DFT results

Calculations on W on Mo's site in 2H-MoS2 (P63/mmc) (2H polytype, at the measured lattice, charge 0, atom: Mo with 6 S at 2.40 to 2.41 Å, 3.2 Å from the defect) with r²SCAN ΔSCF (remark: such values missed their lab check, which had only other elements) yield a Mo 3d core-electron binding energy shift (ΔCEBE) relative to the pristine lattice of -0.01 eV, an initial-state term of ΔEB(Mo 3d) (defective minus perfect crystal) of -0.01 eV and a final-state contribution to the Mo 3d core-level shift relative to the perfect crystal of 0.00 eV.